Q: What does r²SCAN give for Y₂CoIr [No. 225]?
A: The interband contribution to ε2 at 3 eV is 12 and the interband contribution to ε2 at 5 eV is 11.

Q: What does r2SCAN+U give for CrV2O6 [P42/mnm]?
A: The interband contribution to ε2 at 3 eV is 3.5 and the interband contribution to ε2 at 5 eV is 5.8.

Q: What does r²SCAN give for La₂Ni₃RuGa₄ [No. 115]?
A: The interband contribution to ε2 at 3 eV is 12 and the interband contribution to ε2 at 5 eV is 6.6.

Task: estimate the r²SCAN result for La₃Al₃Sn₂ [No. 63].
Answer: interband contribution to ε2 at 0.5 eV 40, interband contribution to ε2 at 0.75 eV 34, interband contribution to ε2 at 1 eV 25, interband contribution to ε2 at 1.25 eV 22, interband contribution to ε2 at 1.5 eV 21 and interband contribution to ε2 at 2 eV 17

Q: What does r²SCAN give for CaAg₂In₅ [No. 71]?
A: The interband contribution to ε2 at 0.5 eV is 46, the interband contribution to ε2 at 0.75 eV is 56, the interband contribution to ε2 at 1 eV is 74, the interband contribution to ε2 at 1.25 eV is 65, the interband contribution to ε2 at 1.5 eV is 46 and the interband contribution to ε2 at 2 eV is 23.

Task: estimate the r²SCAN result for Mg₅Pd₃ [No. 189].
Answer: interband contribution to ε2 at 3 eV 8.6 and interband contribution to ε2 at 5 eV 4.1

Task: estimate the r²SCAN result for Sc₃NiPt₂ [No. 123].
Answer: interband contribution to ε2 at 3 eV 5.6 and interband contribution to ε2 at 5 eV 15

Task: estimate the r2SCAN+rVV10 result for Pt3Te8 [R-3].
Answer: interband contribution to ε2 at 3 eV 15 and interband contribution to ε2 at 5 eV 5.4

Task: estimate the r²SCAN result for Sc₃Ag [No. 71].
Answer: interband contribution to ε2 at 0.5 eV 72, interband contribution to ε2 at 0.75 eV 46, interband contribution to ε2 at 1 eV 29, interband contribution to ε2 at 1.25 eV 22, interband contribution to ε2 at 1.5 eV 18 and interband contribution to ε2 at 2 eV 15

Task: estimate the r²SCAN result for Sc₆Pt₅ [No. 71].
Answer: interband contribution to ε2 at 0.5 eV 91, interband contribution to ε2 at 0.75 eV 64, interband contribution to ε2 at 1 eV 46, interband contribution to ε2 at 1.25 eV 22, interband contribution to ε2 at 1.5 eV 15 and interband contribution to ε2 at 2 eV 7.9

Q: What does r²SCAN give for PdCuAg [No. 63]?
A: The interband contribution to ε2 at 0.5 eV is 48, the interband contribution to ε2 at 0.75 eV is 22, the interband contribution to ε2 at 1 eV is 18, the interband contribution to ε2 at 1.25 eV is 19, the interband contribution to ε2 at 1.5 eV is 17 and the interband contribution to ε2 at 2 eV is 14.

Task: estimate the r²SCAN result for LaYPS [No. 160].
Answer: interband contribution to ε2 at 0.5 eV 5.1, interband contribution to ε2 at 0.75 eV 2.3, interband contribution to ε2 at 1 eV 1.0, interband contribution to ε2 at 1.25 eV 0.53, interband contribution to ε2 at 1.5 eV 0.35 and interband contribution to ε2 at 2 eV 0.59

Task: estimate the r²SCAN result for Rh5CuGa4 [P4/mmm].
Answer: interband contribution to ε2 at 0.5 eV 39, interband contribution to ε2 at 0.75 eV 30, interband contribution to ε2 at 1 eV 25, interband contribution to ε2 at 1.25 eV 26, interband contribution to ε2 at 1.5 eV 23 and interband contribution to ε2 at 2 eV 18

Q: What does r²SCAN give for SrPtAu [No. 74]?
A: The interband contribution to ε2 at 0.5 eV is 37, the interband contribution to ε2 at 0.75 eV is 42, the interband contribution to ε2 at 1 eV is 50, the interband contribution to ε2 at 1.25 eV is 40, the interband contribution to ε2 at 1.5 eV is 30 and the interband contribution to ε2 at 2 eV is 18.

Task: estimate the r²SCAN result for CaCuAgSi₂ [No. 119].
Answer: interband contribution to ε2 at 3 eV 11 and interband contribution to ε2 at 5 eV 6.5

Q: What does r²SCAN give for HfZr₂TaN₄ [No. 10]?
A: The interband contribution to ε2 at 0.5 eV is 94, the interband contribution to ε2 at 0.75 eV is 30, the interband contribution to ε2 at 1 eV is 12, the interband contribution to ε2 at 1.25 eV is 6.0, the interband contribution to ε2 at 1.5 eV is 3.8 and the interband contribution to ε2 at 2 eV is 2.3.